DFT results

We ran r2SCAN+rVV10 on the reaction CH3O3S* + H* → MeSO3H at a full inhibitor layer of methanesulfonic acid (bound by MeSO3H + OH* → CH3SO3* + H2O; 4.2 per nm²) on OH-terminated amorphous HfO$_2$ (6.7 OH nm⁻²) (1.19 nm² cell) (remark: this method missed its lab check on layers' densities and losses; one patch of a glass that a learned potential made) and found that its reaction energy (to the separated products) is 2.39 eV.